Simulation summary

Ca2BiTaO6 in P21, (001) surface
functional: r²SCAN
surface energy: 0.79 J/m²

Zr-Nb compound ZrNb5 in #164, (10-13) surface
functional: r²SCAN+rVV10
surface energy: 2.38 J/m²

ordered Cd0.5Zn0.5As2(010) slab in #22
functional: r²SCAN+rVV10
remark: may be polar
surface energy: 1.00 J/m²

cesium thallium zirconium telluride CsTlZrTe3 in #14, (100) surface
functional: r²SCAN
surface energy: 0.07 J/m²

In4Zn12MgLi12Ge16(111) slab in #217
functional: r²SCAN
surface energy: 0.56 J/m²

zinc metaborate (ZnB2O4) in #82, (102) surface
functional: r²SCAN
surface energy: 1.22 J/m²

MgIn2S4 in R-3m, (0001) surface
functional: r²SCAN+rVV10
surface energy: 0.13 J/m²

terbium indium fluoride TbIn3F6 in #146, (10-11) surface
functional: r²SCAN
remark: perhaps lowered by a distortion
surface energy: 0.05 J/m²

Mn3Al5 in I4/mmm, (114) surface
functional: r²SCAN
surface energy: 1.32 J/m²

HgAg2SiTeS3(001) slab in #8
functional: r²SCAN+rVV10
remark: may be polar
surface energy: 0.92 J/m²

hafnium beryllium carbide Hf3Be2C4 in #15, (010) surface
functional: r²SCAN
surface energy: 2.03 J/m²

SrNiH3 in P63/mmc, (10-10) surface, no spin
functional: r²SCAN
remark: perhaps lowered by a distortion
surface energy: 0.82 J/m²

Ba-Sn compound Ba2Sn in #194, (11-23) surface
functional: r²SCAN
surface energy: 0.50 J/m²

V-W-Mo compound V3W6Mo2 in #12, (510) surface
functional: r²SCAN
surface energy: 3.51 J/m²

CsSbTe in P21/m, (11-1) surface
functional: PBEsol
surface energy: 0.19 J/m²

Pd2Ni2TiHf3Ge4(110) slab in #35, no spin
functional: r²SCAN
remark: may be polar
surface energy: 2.02 J/m²

antifluorite Be2B in Fm-3m, (111) surface
functional: r²SCAN
surface energy: 1.87 J/m²

Cs3Hf3Ge3TaO16(11-20) slab in #160
functional: r²SCAN
surface energy: 1.11 J/m²

cesium manganese tungsten nitride Cs2MnWN4 in #8, (31-1) surface
functional: r²SCAN
surface energy: 0.48 J/m²

lead zirconate (PbZrO3) in #74, (130) surface
functional: r²SCAN
surface energy: 1.03 J/m²

CsAgCdTe2 in Pnma, (111) surface
functional: r²SCAN+rVV10
surface energy: 0.42 J/m²

NiPb2TeO6(-111) slab in #12
functional: r²SCAN
surface energy: 0.72 J/m²

Hf-Pd-Ag compound HfPd2Ag3 in #123, (116) surface
functional: PBEsol
surface energy: 1.51 J/m²

rubidium bismuth antimonide RbBiSb in #12, (110) surface
functional: r²SCAN
surface energy: 0.23 J/m²

gadolinium gallium oxide Gd4Ga2O9 in #14, (011) surface
functional: r²SCAN
surface energy: 1.11 J/m²

Nb5V4O12 in Pmn21, (103) surface
functional: r²SCAN+U
remark: may be polar
surface energy: 1.66 J/m²

L21 Co2MnAs(331) slab
functional: r²SCAN
surface energy: 1.73 J/m²

Hf2Ni2Sn in P42/mnm, (310) surface, no spin
functional: r²SCAN
surface energy: 2.00 J/m²

ordered Ge0.75Si0.25O2(110) slab in #71
functional: r²SCAN
surface energy: 1.20 J/m²

scandium tungsten nitride Sc3WN in #221, (221) surface
functional: r²SCAN
surface energy: 1.72 J/m²

Ti-Nb-Al compound Ti2Nb3Al in #164, (10-12) surface
functional: r²SCAN
surface energy: 2.30 J/m²

lutetium calcium oxyborate (Ca4LuO(BO3)3) in #8, (010) surface
functional: r²SCAN
surface energy: 2.25 J/m²